{"compound": "Ag3F4", "space_group": "I-42d", "method": "r2SCAN shifted to the HSE06 gap", "computed absorption onset relative to the band gap [eV]": 0.18, "direct absorption onset at α = 10 μm⁻¹ [eV]": 1.76, "photovoltaic efficiency limit of a 0.5 μm film from direct optical transitions [%]": 25.5}